| compound | symmetry | case | method | remark | highest phonon wavenumber at q = 0 (without LO–TO splitting) [cm-1] |
|---|---|---|---|---|---|
| AlNi2Pd | P4/mmm, no. 123 | -1.5% axial strain along [001] at fixed cross-section | DFT-PBEsol | without LO-TO splitting | 318 |